DFT results

crystal	symmetry	case	theory	volume per atom [Å^3/atom]
hafnium aluminum silicide Hf<sub>2</sub>AlSi<sub>2</sub>	Immm	(010)-plane biaxial strain: -0.8%	r²SCAN	16.4
NiCuGa2	I-4m2	-	SCAN+rVV10	12.3
NbTa<sub>5</sub>C<sub>2</sub>N<sub>4</sub>	Amm2	-	MACE-MPA-0 (machine-learned potential)	11.5
MgScAu2	P63/mmc	-	GGA-PBEsol	18.9